Calculated properties

the transition state for the gas-phase protolysis reaction IrF₆ + H₂O₂ → Ir(OOH)F₅ + HF (S = 3/2) was studied in ωB97X-D3(BJ), where its Ir-F distance (breaking bond) equals 2.51 Å, its Ir-F Mayer bond order (breaking bond) equals 0.16, its H-O distance (breaking bond) equals 1.95 Å, its H-O Mayer bond order (breaking bond) equals 0.02, its Ir-O distance (forming bond) equals 2.73 Å and its Ir-O Mayer bond order (forming bond) equals 0.16.